Formula & Symmetry & Functional & Bulk modulus K [GPa] \\
\hline
LiYTeS & R3m, rhombohedral & r2SCAN+rVV10 & 43 \\